Calculated properties

DFT-r2SCAN predicts that an O atom (bonded to 1 In, 1 Ga and 1 Zn; to 1 In, 1 Ga and 2 Zn without the defect; 3.39 Å from the defect) at an O vacancy (charge +2; the missing O was bonded to 4 Zn; nearest metals Zn at 2.3 Å, Zn at 2.4 Å, Zn at 2.4 Å, Zn at 3.3 Å and Zn at 3.4 Å) in amorphous InGaZnO4 (remark: not checked against measurements; a learned potential made the glass; without the cell's charged background, about 0.2 eV higher per unit of positive charge; with the core hole its sign may differ) has an O 1s binding energy shift in the initial-state approximation, relative to the O mean in the pristine film of -0.31 eV and a ΔE_B(O 1s, initial state) with respect to the same site in the defect-free cell of -0.24 eV.

rev-vdW-DF2 gives Cl adatom on CsCl-type RuSi(110) with a mixed Ru/Si termination and a preadsorbed P coverage of 6.2 nm⁻² (periodic surface cell of 0.97 square nanometres) (remark: this method missed its lab check on clean surfaces; the surface itself rearranges) an adsorption energy E_ads (negative = bound) of -2.98 eV and a weakening of adsorption relative to the clean surface (positive if weaker) of 0.06 eV.

ωB97M-V//ωB97X-D3(BJ) predicts that the gas-phase dissociation LaCl2(OtBu) → LaCl2 + OtBu (remark: not checked against measurements) has a BDE at 0 K of 5.16 eV.

rev-vdW-DF2 gives atomic H adsorbed on Rh(211) precovered with 10.1 H per nm² (1.78 nm² cell) (remark: this method missed its lab check on clean surfaces) a ΔE_form, H2(g) reference of -0.40 eV.

DFT-r2SCAN predicts that gallium on the silicon site near the interface of SiO2 on polar-face Al0.25Ga0.75N (5.8 Å into the amorphous SiO2 from interface 2, the N face, (000-1), of Al0.25Ga0.75N against SiO2, at a site bonded to 4 O, Fermi level at the VBM of Al0.25Ga0.75N, against α-Ga and Si) (remark: one site in one model; includes a wider rearrangement of the stack; not checked against measurements) has a ΔH_f (q = +1) of 5.52 eV.

rev-vdW-DF2 predicts that CH3CH2O on CH2CHCHCH2/Ru(0001) at a precoverage of 2.0 CH2CHCHCH2/nm² (periodic surface cell of 1.02 square nanometres) (remark: this method missed its lab check on clean surfaces) has a formation energy taking CH4(g), H2O(g) and H2(g) as reference states of 0.88 eV and a weakening of adsorption relative to the clean surface (positive if weaker) of 0.18 eV.

DFT (LDA) gives a bilayer of PtSSe (Se-Pt-S from the bottom) on GaS sliding from AbbA BaC to AbbA CbA stacking (sites lettered from the bottom, anions in capitals, strained to a common lattice) (remark: not checked against measurements) a peak interlayer shear stress (out of AbbA BaC stacking) of 323 MPa.

r²SCAN+rVV10 gives the etch step (*O)2SiF2 + H2O(g) → (*O)SiF2(OH) + *OH (H2O breaking the Si-O back bond; once the site has reacted with 1 HF) on a-SiO2 (4.1 F/nm²) (attack on the 1.60 Å bond of the Si with pre-reaction bonds to F (1.56, 1.57 Å) and O (1.60, 1.60 Å), in a cell of 1.45 nm²) (remark: one patch of a glass that a learned potential made; one site of one small amorphous model; the surface is metastable, as it has a lower form) a Si-O distance at the transition state (a bond that the reaction forms) of 1.74 Å, a O-H distance at the transition state (a bond that the reaction forms) of 1.26 Å, a scissile O–H bond length in the transition structure of 1.16 angstrom, a scissile Si–O bond length in the transition structure of 2.01 angstrom and a lower limit on the imaginary-mode frequency ν_i at the saddle point of 843 cm^-1.

DFT-HSE06 predicts that N-decorated O vacancy near the interface of amorphous Al2O3 on amorphous InGaZnO4 (6.6 Å into the a-InGaZnO4 from interface 2) (remark: one site in one model; a lower structure may be missing; the defect moves or rebonds away from this site; includes a wider rearrangement of the stack; an unsure charge correction; not checked against measurements) has a binding energy with respect to atomic N (positive = exothermic binding) at E_F = E_V of amorphous InGaZnO4 of 9.19 eV and an E_b(N) at E_F = midgap of a-InGaZnO4 (vs. free N atom, E_b > 0 means bound) of 5.25 eV.

DD-r²SCAN predicts that a F atom occupying a C lattice site neighboring a vanadium atom occupying a Si lattice site in 4H-carborundum (lowest-energy configuration for each charge state) (remark: not checked against measurements) has an algebraically smallest eigenvalue of P_ij, the elastic dipole tensor, in the +2 charge state with E_F at the valence-band edge (positive if the crystal expands) of 4.7 eV, an intermediate principal component of the defect elastic dipole in charge state +2, Fermi energy at the valence-band maximum, positive for a defect that expands the host of 15.2 eV and a maximum principal elastic dipole, charge +2, E_F − E_VBM = 0 (positive for expansion) of 15.6 eV.

r²SCAN with HSE06 band edges gives a P atom occupying an O lattice site (PO) in normal spinel magnesium aluminum oxide (remark: such peaks were too low in GaN; this method missed its lab check on levels) a peak emission energy E_em for hole capture at charge -1 (if radiative) of 2.98 eV.

DFT-r2SCAN predicts that a Ga atom (bonded to 4 O at 1.84 Å) in amorphous Ga-Zn oxide (Ga:Zn = 5:1) (defect-free, quenched sample 5) (remark: such values missed their lab check; a learned potential made the glass) has a ⁷¹Ga QCC (C_Q) of -19.3 MHz and an electric field gradient asymmetry parameter of 0.83.

HISS predicts that an extra H2O (molecular or dissociated to form two hydroxyls) in amorphous Ga2O3 (at a site beside a void where it rests at charge 0 as two hydroxyls, with O bonded to Ga at 1.82 Å, Ga at 2.08 Å, and O bonded to Ga at 1.88 Å, Ga at 1.98 Å) (remark: a learned potential made the glass; not checked against measurements, and a related check on crystals missed; one site in one model) has an energy change on splitting the molecule into two hydroxyl groups of -0.42 eV.

DFT-HSE06 gives a N atom occupying an O lattice site neighboring a N atom occupying an O lattice site (NO–NO) in c-indium sesquioxide (charge +2, spin 1, about C2 symmetry, nucleus: In with 6 O at 2.12 to 2.23 Å, 4.83 Å from the atom with the most spin, mean of 2 alike) (remark: the sign means little, as η is near 1) a quadrupolar coupling constant C_Q of ¹¹⁵In of -105 MHz and an asymmetry parameter η of 0.98.

HSE06 on r²SCAN geometries predicts that a Ga atom (neighbours O at 1.83, 1.83 and 1.85 Å; H at 1.61 Å; nearest metal Zn at 2.89 Å; 1.61 Å from the defect) at an O vacancy holding two H (charge +2; as one H on metal and a hydroxyl; the missing O was bonded to 1 Ga and 3 Zn; nearest metals Ga at 1.8 Å, Zn at 1.9 Å, Zn at 2.5 Å, Ga at 3.2 Å and Zn at 3.2 Å) in amorphous gallium-zinc oxide (1:5 Ga:Zn) (remark: such values missed their lab check; a learned potential made the glass; the sign means little, as η is near 1) has a ⁷¹Ga QCC (C_Q) of 13.9 MHz and an electric field gradient asymmetry parameter of 0.90.

HSE06-D3(BJ) on r²SCAN+rVV10 geometries predicts that one N2 molecule on free-standing monolayer 1H-WS2 with two S vacancies on opposite faces, placed as close as they can be (physisorbed) (remark: the molecule can also react with the sheet) has a calculated zone-center energy gap in a periodic sheet of 79 atoms of 1.82 eV.